## FeCo₄Ni₃ (112̄0) in R3m, 4.9 Å thick film
MACE-MPA-0 (machine-learned potential) results
surface energy per unit area: 2.4 J m-2

## Ni2CuAl5 in R3m, (11-20) surface, 6.9 Å film
r²SCAN results
surface energy per unit area: 1.4 J m-2

## RuCoNi (010) in Pmm2, 8.9 Å thick film
GGA-PBEsol results
surface energy per unit area: 3.0 J m-2

## Mg₂Cd₂STe₃ (010) in Cm, 4.4 Å thick film
HISS results
remark: doubtful: it includes the strain energy of another functional's geometry
surface energy per unit area: 0.3 J m-2

## AgIn3 in P-6m2, (11-20) surface, 9.7 Å film
GGA-PBEsol results
remark: doubtful: the cells may differ in a second way, such as a distortion that only some of them made, so their differences needn't come from the stated change
surface energy per unit area: 0.4 J m-2

## NbV₂C₂ (112̄0) in R3̄m, 9.0 Å thick film
LDA results
remark: doubtful: it includes the strain energy of another functional's geometry
surface energy per unit area: 3.7 J m-2

## Ag4Al5 in P-1, (100) surface, 4.0 Å film
GGA-PBEsol results
surface energy per unit area: 1.2 J m-2

## YScInAl in F-43m, (110) surface, 12.5 Å film
LDA results
remark: doubtful: it includes the strain energy of another functional's geometry
surface energy per unit area: 1.3 J m-2